Simulation summary

With HISS, we obtain for H-decorated O vacancy near the interface of amorphous Al₂O₃ on amorphous InGaZnO₄ (z = 0.2 Å into amorphous InGaZnO₄, with z = 0 at interface 1) (remark: one site in one model; shallow levels aren't counted; the passivant doesn't stay bonded at the defect; its depth differs with its charge) an equilibrium charge state for E_F = E_VBM of a-InGaZnO₄ of 3 e and a stable charge state with the Fermi level at the conduction band minimum of a-InGaZnO₄ of 1 e.
With HISS, we obtain for an O vacancy with added 2 H near the interface of amorphous SiO2 on amorphous InGaZnO4 (model 2) (1.3 Å into the amorphous InGaZnO4 from interface 2) (remark: one site in one model; shallow levels aren't counted; the passivant doesn't stay bonded at the defect) an equilibrium charge state for E_F = E_VBM of a-InGaZnO₄ of 4 e and a stable charge state with the Fermi level at the conduction band minimum of a-InGaZnO₄ of 2 e.